DFT results

Fm-3m Cu(111) on F-43m CdSe(110), fit 2 / r2SCAN+rVV10 / shortest interfacial contact distance: 2.47 Å / interfacial dipole energy: 0.320 eV
hexagonal TaSi2(0001)/rhombohedral InSe(0001) stack / r2SCAN+rVV10 / shortest interfacial contact distance: 2.55 Å / interfacial dipole energy: -0.214 eV
bcc Ta(100)/cubic CaTe(100) stack / r2SCAN+rVV10 / shortest interfacial contact distance: 3.06 Å / interfacial dipole energy: 1.56 eV
P-6m2 WN(0001) on R3m MoS2(0001) / r2SCAN+rVV10 / shortest interfacial contact distance: 2.35 Å / interfacial dipole energy: 0.114 eV
Pnnm NiSb2(010) on F-43m AlP(100), fit 2 / r2SCAN+rVV10 / shortest interfacial contact distance: 2.18 Å / interfacial dipole energy: -0.639 eV
cubic BaMoO3(111)/rhombohedral MgPdF6(0001) stack / r2SCAN+rVV10 / shortest interfacial contact distance: 1.92 Å / interfacial dipole energy: -4.18 eV
hexagonal VP(10-10)/tetragonal Ba2OTe(001) stack / r2SCAN+rVV10 / shortest interfacial contact distance: 2.99 Å / interfacial dipole energy: 1.34 eV
P4mm BaTiO3(100) on R-3m CaGa2As2(10-14) / r2SCAN+rVV10 / shortest interfacial contact distance: 2.08 Å
β′-NbRu(101)/orthorhombic GeSe(100) stack / r2SCAN+rVV10 / shortest interfacial contact distance: 2.41 Å / interfacial dipole energy: 0.376 eV
CsCl-type PrCd(100)/tetragonal Pb2ZrTiO6(100) [perovskite (110)] stack / r2SCAN+rVV10 / shortest interfacial contact distance: 2.31 Å / interfacial dipole energy: -1.03 eV
P63/mmc ZrNi3(0001) on Fm-3m PbSe(111) / r2SCAN+rVV10 / shortest interfacial contact distance: 2.29 Å / interfacial dipole energy: 1.33 eV
F-43m GaN(110) on P212121 As2O5(110) / r2SCAN+rVV10 / shortest interfacial contact distance: 1.78 Å
tetragonal MoSi2(110)/rhombohedral NaYS2(10-14) stack, lattice match 2 / r2SCAN+rVV10 / shortest interfacial contact distance: 2.60 Å / interfacial dipole energy: 0.552 eV
Pmmn RuB2(110) on I-42d MgGeAs2(110) / r2SCAN+rVV10 / shortest interfacial contact distance: 2.05 Å / interfacial dipole energy: 0.701 eV
Fm-3m Pt(111) on R-3 In6WO12(0001) / r2SCAN+rVV10 / shortest interfacial contact distance: 2.02 Å / interfacial dipole energy: 0.521 eV
pyrochlore Bi2Ru2O7(100)/tetragonal CaHCl(001) stack / r2SCAN+rVV10 / shortest interfacial contact distance: 2.47 Å / interfacial dipole energy: -0.187 eV